{"formula": "WMoS4", "case": "isolated sheet, under an in-plane biaxial strain of +0.5%", "xc": "PBE0@PBE", "calculated smallest direct gap [eV]": 2.923}
{"formula": "rhombohedral CuMnSe2", "sg": "R-3m", "xc": "DFT-LDA", "calculated band gap [eV]": 0.00}
{"formula": "Co2Ni2As3P", "sg": "Pmm2", "case": "at 20 GPa", "xc": "DFT-LDA", "density of states within about 0.2 eV of the Fermi level [states/eV per atom]": 0.539}
{"formula": "Cd4SSeTe2", "sg": "Pm", "case": "+1% uniaxial strain along [010]", "xc": "DFT (PBE)", "remark": "doubtful: the gap is so narrow that the bands may be crossed or inverted", "calculated smallest direct gap [eV]": 0.115}
{"formula": "LaY4N5", "sg": "R-3m", "xc": "r2SCAN meta-GGA", "volume [Å³ per atom]": 15.4}
{"formula": "L12 ScIr3", "sg": "Pm-3m", "xc": "r2SCAN meta-GGA", "density of states within about 0.2 eV of the Fermi level [states/eV per atom]": 0.987, "mean Fermi velocity [10⁵ m/s]": 4.047}
{"formula": "NiAs-type PtSb", "sg": "P63/mmc", "xc": "LAK", "density of states within about 0.2 eV of the Fermi level [states/eV per atom]": 0.413, "mean Fermi velocity [10⁵ m/s]": 8.125}
{"formula": "orthorhombic AuTe2I", "sg": "Pmma", "case": "-0.8% uniaxial strain parallel to [010]", "xc": "r2SCAN meta-GGA", "longest distance from Au to its first shell of neighbours [Å]": 2.707, "mean transverse strain [%]": 0.254}